compound & space group & method & remark & result \\
\hline
iron antimonate & Cmmm & LDA+U & - & maximum atom-resolved spin moment 4.122 μ_B \\
strontium manganite & P63/mmc & MACE-MPA-0 (machine-learned potential) & not the ground state & cell volume per atom 12.9 Å³ per atom \\